According to r²SCAN, the S_{i} defect in ScAl3 (Pm-3m) (most favorable site, S coordination: 5 Al, host Al off-lattice) has a shortest S-Al distance of 2.21 Å and a distance of S from the nearest ideal Al site (a vacated one) of 0.91 Å.
According to r²SCAN, the Cu-S pair (Cu on Al's site and S off-centre on a vacant Al site) in Al (Fm-3m) (3.86 Å pair in a 108-site cell, parent sites 3.99 Å apart, 2 host atoms common to both first shells, S–Al coordination number 3) has a shortest S-Al distance of 2.34 Å and a displacement of S off the lattice site of 0.66 Å.